Simulation summary

metathesis reaction SiCl₄ + AlH(CH₃)₂ → SiHCl₃ + Al(CH₃)₂Cl in the gas phase by PW6B95-D3(BJ)//ωB97X-D3(BJ) (remark: not checked against measurements) -> transition-state enthalpy at 298 K (relative to the separated reactants, singlet path, step 2 of 2) -15.2 kJ/mol
gas-phase reaction Ni(CH2CHCH2)Cp → Ni + cyclo[CH(CH2CHCH2)CHCHCHCH] by ωB97M(2)//PBE0-D3(BJ) (remark: not checked against measurements; far from the other functionals; a ground state's spin is unsure) -> reaction enthalpy at 298 K 507.0 kJ/mol
process e⁻ + Sn(SH)₃ → Sn(SH)₂⁻ + SH (DEA, gas phase) by ωB97M-V//ωB97X-D3(BJ) (remark: not checked against measurements) -> thermochemical threshold energy at 0 K 0.09 eV
gaseous AlFCl, name: chlorofluoroaluminium by ωB97M-V//ωB97X-D3(BJ) -> Al 3s share of the orbital emptied by vertical ionization 54 %, Al 3p share of the orbital emptied by vertical ionization 18 %, Cl 3p share of the orbital emptied by vertical ionization 15 %, F 2p share of the orbital emptied by vertical ionization 6 %, share of the orbital emptied by vertical ionization that lies outside the free atoms' occupied shells 6 %, root-mean-square radius of the orbital emptied by vertical ionization 1.7 Å
monoclinic ZrO₂(001)/amorphous SiO₂ stack, mean line of the regular Si atoms inside the amorphous SiO2 in a stack by PBEsol on HSE06 geometries (remark: one small model of the interface; the frozen core made Si's shifts 12% too large in test molecules) -> standard deviation over atoms of the initial-state Si 2p shift 0.18 eV
SiH-NH + OH⁻ reaction (aq, Si–N cleavage, corner site of the Si₄(NH)₆ cage model of silicon nitride, other corners bearing H), 3 extra explicit H2O, [etchant] = 1 M, associative pathway by PBE0-D3(BJ)/SMD//B3LYP-D4 (remark: this method missed its lab check; ωB97M-V's Si-N barriers are far below those from measured etch rates) -> Gibbs energy barrier at 25 °C (largest rise from the reactants or any minimum reached first) 46.8 kJ/mol, log10 of the Eyring rate per bond in s⁻¹ (25 °C, 1 mol/L of etchant) 4.6
SiHCl₃/Mo(110) adsorption system by r2SCAN+rVV10//rev-vdW-DF2 (remark: the same calculation in rev-vdW-DF2 missed its lab check; some starts fell apart, so it may be short-lived) -> adsorption energy (negative if bound) -0.75 eV, formation energy (against HCl(g), SiH4(g) and H2(g)) -3.28 eV
gas-phase reaction GeH4 + H2S → GeH3(SH) + H2 by PBE0-D3(BJ) (remark: not checked against measurements; the barrier from the reactants' complex may be much higher) -> activation enthalpy at 298 K (one step, from separated reactants) 202.2 kJ/mol, activation entropy at 298 K and 1 bar (one step, from separated reactants) -116 J/(mol K)
Ta [#229], Mo diffusion via vacancies, substituting for Ta, as a complex with a vacant Ta site by PBEsol on r2SCAN geometries (remark: the same calculation in r2SCAN missed its lab check on differences between solutes) -> activation energy of diffusion with equilibrium vacancies 4.50 eV, activation energy of diffusion at a fixed vacancy concentration 1.22 eV
reaction Ru(PhEt)(chd)* → Ru(chd)* + PhEt* on Ru(0001), PhEt: ethylbenzene, chd: 1,3-cyclohexadiene by harmonic transition-state theory on rev-vdW-DF2 (remark: this method missed its lab check on barriers; the path may rise further; only an estimate, as no saddle converged) -> log10 of the forward rate constant in s⁻¹ (200 °C) -0.3, log10 of the forward rate constant in s⁻¹ (300 °C) 2.2, log10 of the forward rate constant in s⁻¹ (400 °C) 3.9, log10 of the backward rate constant in s⁻¹ (300 °C, per site at unit coverages) -20.1, log10 of the reaction probability per collision from the gas (300 °C) 0.0
slab of GaN with SiO₂-covered polar faces, Si atom (bonded to 3 O at 1.56 to 1.63 Å and 1 N at 1.78 Å; 4.2 Å from the defect's centre; 1.0 Å into the amorphous SiO2 from the interface at the N face (000-1) of GaN) at interstitial H (charge -1; 3.7 Å into the amorphous SiO2 from the interface at the N face (000-1) of GaN) in a stack by HSE06 ΔSCF (remark: atoms' shifts narrowly missed their lab check; one small model of the interface; the frozen core made Si's shifts 12% too large in test molecules) -> core-level Si 2p binding-energy shift (relative to the same atom without the defect) -0.52 eV
4H-SiC [#186], Nb on the Si site (NbSi), at a cubic (k) Si lattice site, total spin moment 1 μB in the 0 charge state and 2 μB in the -1 charge state by DD-r2SCAN (remark: such values missed their lab check) -> relaxation energy (charge 0, from the geometry of charge -1) 0.37 eV, Huang Rhys factor (charge 0, from the geometry of charge -1) 8.1, effective phonon energy (charge 0, along the 0/-1 configuration coordinate) 38 meV, relaxation energy (charge -1, from the geometry of charge 0) 0.34 eV, Huang Rhys factor (charge -1, from the geometry of charge 0) 7.7, effective phonon energy (charge -1, along the 0/-1 configuration coordinate) 36 meV